Computed values

1. ScAlCO [P63mc], temperature: 300, carriers: holes, doping: 19: r2SCAN meta-GGA ratio of the best axis's peak power factor with holes at 300 K by AMSET to the worst axis's at that doping 7.4, peak figure of merit with holes at 300 K for an assumed lattice 0.59, holes' deformation potential 3.6 eV, electronic permittivity, as AMSET was given it 7.0, static permittivity, as AMSET was given it 19.2